- zinc blende indium nitride: r2SCAN shear elastic modulus 55 GPa, Young modulus 145 GPa